Simulation summary

| crystal | space group | theory | remark | heat of formation [eV/atom] |
|---|---|---|---|---|
| Sr2Ni4CuSb3 | P-4m2 | DFT (PBEsol) | - | -0.47 |
| Ti3SnC | Pm-3m | HSE06 hybrid DFT | doubtful: it includes the strain energy of another functional's geometry | -0.64 |
| Cu2MgCl4 | Ama2 | BEEF-vdW | doubtful: this method may have relaxed the cell to another structure than the given one | -1.12 |
| PbZn2SnS4 | Pmmm | r2SCAN meta-GGA | - | -0.43 |
| Ni4In | Imma | r²SCAN+rVV10 | - | 0.00 |
| TaSe2 (tantalum diselenide) | P42/mnm | HSE06 hybrid DFT | - | -0.67 |
| Ba3CaRu2O9 | P-3m1 | DFT (PBEsol) | - | -2.22 |
| AuHgS | Cmcm | optPBE-vdW | - | 0.05 |
| Sm2Ni2In | Cmmm | SOGGA11 | doubtful: it includes the strain energy of another functional's geometry | -0.28 |
| K3Tl3H4F2 | C2 | r²SCAN+D3(BJ)-ATM+SOC | - | -0.75 |
| Zr3Co4Ge2Si2 | Immm | mBEEF | doubtful: it includes the strain energy of another functional's geometry | -0.76 |
| Pt2S3Te | P3m1 | r²SCAN+D3(BJ) | - | -0.43 |